Computed values

## Ti2PdAu in Pmm2
MACE-MPA-0 (machine-learned potential) results
formation energy from the elements: -0.45 eV per atom

## Sc2Ge2S5 in P-3m1, sheet, 1 layer
LDA results
formation energy from the elements: -1.28 eV per atom

## MnFeGe4 in I422
PET-OMat-S (machine-learned potential) results
formation energy from the elements: -0.06 eV per atom

## TaMoS4 in Pmmn, sheet, 1L
PBE results
remark: doubtful: it includes the strain energy of another functional's geometry
formation energy from the elements: -0.97 eV per atom

## NaMoO2 in R-3m
r2SCAN results
remark: doubtful: it includes the strain energy of another functional's geometry
formation energy from the elements: -1.86 eV per atom

## hexagonal Mg2Ni
PBEsol results
formation energy from the elements: -0.15 eV per atom
experimental value: formation enthalpy -51.9 kJ/mol

## Ca3Ag3As2P in P-6
r2SCAN results
formation energy from the elements: -0.90 eV per atom

## Zr2N2ClBr in R3m, sheet, 1L
LDA results
remark: doubtful: it includes the strain energy of another functional's geometry
formation energy from the elements: -2.09 eV per atom

## KNa3Te2O6 in P-3
SCAN results
formation energy from the elements: -1.63 eV per atom

## NbWS4 in Cm
r2SCAN+rVV10 results
remark: doubtful: it includes the strain energy of another functional's geometry
formation energy from the elements: -1.12 eV per atom

## CrSiTe3 in R-3
PBE results
remark: doubtful: it includes the strain energy of another functional's geometry
formation energy from the elements: -0.16 eV per atom

## Sb4Se3Te3 in C2/m
LDA results
remark: doubtful: it includes the strain energy of another functional's geometry
formation energy from the elements: -0.17 eV per atom